When hexagonal LiCu3Hf2O6 (P63/mcm, No. 193) is calculated with hybrid DFT (HSE06), the highest vibration at Γ, without the longitudinal shift, in HSE06 is 779 cm⁻¹, the strength of the strongest infrared line in HSE06 is 2235 km/mol per formula unit, the strength per volume of all the infrared lines in HSE06 is 48.46 km/mol per Å³, the share of the strongest infrared line in the strength of all, in HSE06 is 30 % and the frequency of the strongest infrared line in HSE06 is 624 cm⁻¹.
We ran hybrid DFT (HSE06) on LiMg2Ni4AlO8 (I4/mmm) and found that its highest vibration at Γ, without the longitudinal shift, in HSE06 is 606 cm⁻¹, its strength of the strongest infrared line in HSE06 is 2691 km/mol per formula unit, its strength per volume of all the infrared lines in HSE06 is 67.46 km/mol per Å³, its share of the strongest infrared line in the strength of all, in HSE06 is 28 % and its frequency of the strongest infrared line in HSE06 is 401 cm⁻¹.
We ran HSE06+D3 on monoclinic InSBr (P21/c, No. 14) (remark: relaxed again to an a axis 15% shorter than its try's) and found that its highest vibration at Γ, without the longitudinal shift, in HSE06 is 337 cm⁻¹, its share of the strongest infrared line in the strength of all, in HSE06 is 23 %, its strength of the strongest infrared line in HSE06 is 143 km/mol per formula unit and its strength per volume of all the infrared lines in HSE06 is 8.21 km/mol per Å³.
When brookite TiO2 (Pbca) is calculated with hybrid DFT (HSE06), the highest vibration at Γ, without the longitudinal shift, in HSE06 is 881 cm⁻¹, the strength of the strongest infrared line in HSE06 is 1382 km/mol per formula unit, the strength per volume of all the infrared lines in HSE06 is 201.79 km/mol per Å³ and the share of the strongest infrared line in the strength of all, in HSE06 is 22 %. Measurements on TiO2 (rutile, P42/mnm) find a highest zone-centre phonon of 826 cm⁻¹ (single crystal, B2g mode).
We ran hybrid DFT (HSE06) on orthorhombic NaCoPtO4 (Imma, No. 74) and found that its highest vibration at Γ, without the longitudinal shift, in HSE06 is 675 cm⁻¹, its strength of the strongest infrared line in HSE06 is 1097 km/mol per formula unit, its strength per volume of all the infrared lines in HSE06 is 44.98 km/mol per Å³, its share of the strongest infrared line in the strength of all, in HSE06 is 32 % and its frequency of the strongest infrared line in HSE06 is 563 cm⁻¹.
When wurtzite-derived BeSiN2 is calculated with hybrid DFT (HSE06), the highest vibration at Γ, without the longitudinal shift, in HSE06 is 963 cm⁻¹, the strength of the strongest infrared line in HSE06 is 735 km/mol per formula unit, the strength per volume of all the infrared lines in HSE06 is 138.35 km/mol per Å³, the share of the strongest infrared line in the strength of all, in HSE06 is 16 % and the frequency of the strongest infrared line in HSE06 is 792 cm⁻¹.
We ran HSE06+D3 on orthorhombic GaSCl (Pbca, No. 61) (remark: relaxed again to a c axis 15% shorter than its try's) and found that its highest vibration at Γ, without the longitudinal shift, in HSE06 is 439 cm⁻¹, its share of the strongest infrared line in the strength of all, in HSE06 is 34 %, its strength of the strongest infrared line in HSE06 is 216 km/mol per formula unit, its strength per volume of all the infrared lines in HSE06 is 9.20 km/mol per Å³ and its frequency of the strongest infrared line in HSE06 is 332 cm⁻¹.
When trigonal Rb2KBi2ScS6 (P-3m1, No. 164) is calculated with hybrid DFT (HSE06), the highest vibration at Γ, without the longitudinal shift, in HSE06 is 329 cm⁻¹, the strength of the strongest infrared line in HSE06 is 2852 km/mol per formula unit, the strength per volume of all the infrared lines in HSE06 is 20.35 km/mol per Å³, the share of the strongest infrared line in the strength of all, in HSE06 is 44 % and the frequency of the strongest infrared line in HSE06 is 127 cm⁻¹.